According to DFT-r2SCAN, an O atom (bonded to 1 In, 1 Ga and 1 Zn; 2.93 Å from the defect) at an O vacancy holding two H (charge +2; as one H on metal and a hydroxyl; the missing O was bonded to 1 In, 1 Ga and 1 Zn; nearest metals Ga at 1.6 Å, Zn at 2.0 Å, Zn at 3.0 Å, In at 3.0 Å and In at 3.6 Å) in amorphous InGaZnO4 of low density (5.24 g/cm³) (remark: not checked against measurements; a learned potential made the glass; without the cell's charged background, about 0.2 eV higher per unit of positive charge; with the core hole its sign may differ) has an initial-state O 1s binding energy relative to the average for oxygen in the defect-free film of 0.00 eV and an initial-state chemical shift of the O 1s XPS binding energy from the same atom's defect-free value of 0.16 eV.